Formula	Theory	Remark	log10 of the stability constant at 25 °C
aqueous-phase ligand substitution [CuF2(H2O)4] + F⁻ → [CuF3(H2O)]⁻ + 3 H2O	r2SCAN-D4/SMD//B3LYP-D4 with no outer waters	the same calculation in ωB97M-V/SMD missed its lab check; the method's mean absolute error on like measurements is 8.8 log units	12.1